DFT results

## ordered InP0.6Sb0.4 (Cm, #8), +3.6% biaxial strain in the (001) plane
MACE-MPA-0 (machine-learned potential) results
strain energy Es: 16.80 meV/atom
average in-plane normal stress (+ tensile, − compressive): 2.431 GPa

## ordered NbAs0.5P0.5 (Imm2, #44), +2% biaxial strain in the (001) plane, other dimensions held
DFT-PBE results
strain energy Es: 17.54 meV/atom
average in-plane normal stress (+ tensile, − compressive): 7.969 GPa

## ordered Na0.5Li0.5CuSe (Immm, #71), -2% biaxial strain in the (001) plane
PET-OMat-S+D3(BJ) (machine-learned potential) results
strain energy Es: 2.079 meV/atom
average in-plane normal stress (+ tensile, − compressive): -0.710 GPa

## CaAu5 (F-43m, #216), -1% biaxial strain in the (111) plane
CHGNet 0.3.0 (machine-learned potential) results
strain energy Es: 0.700 meV/atom
average in-plane normal stress (+ tensile, − compressive): -0.871 GPa

## SiGe2N4 (P21/m), +3% biaxial strain in the (010) plane
PET-OMat-S (machine-learned potential) results
strain energy Es: 27.77 meV/atom
average in-plane normal stress (+ tensile, − compressive): 11.86 GPa

## Mn4O3S3 (R32), +3% biaxial strain in the (0001) plane
DFT-PBE results
remark: doubtful
strain energy Es: 10.46 meV/atom

## AuPbO2 (P6_3/mmc, #194), +1.6% uniaxial strain along [0001], other dimensions held
PET-MAD-S 1.6 (machine-learned potential) results
strain energy Es: 2.960 meV/atom
σ (uniaxial, tension positive): 3.260 GPa

## wurtzite BeO, -0.8% uniaxial strain along [0001]
PET-OMAD-S+D3(BJ) (machine-learned potential) results
strain energy Es: 0.646 meV/atom
σ (uniaxial, tension positive): -3.812 GPa

## SnWS3Se (P3m1, #156), -1% biaxial strain in the (0001) plane
PBE+D3(BJ) results
strain energy Es: 3.024 meV/atom
average in-plane normal stress (+ tensile, − compressive): -2.338 GPa

## Ba2TiPbO6 (Amm2, #38), -1.5% uniaxial strain along [100]
DFT-PBEsol results
strain energy Es: 1.831 meV/atom
σ (uniaxial, tension positive): -2.699 GPa

## stannite Cu2ZnGeSe4 (I-42m, #121), +2% biaxial strain in the (001) plane
MACE-MPA-0 (machine-learned potential) results
strain energy Es: 3.562 meV/atom
average in-plane normal stress (+ tensile, − compressive): 1.241 GPa

## orthorhombic tridymite (SiO2) (C2221), +1.12% shear strain between [001] and [010]
MACE-MPA-0 (machine-learned potential) results
strain energy Es: 0.230 meV/atom
shear stress: 0.415 GPa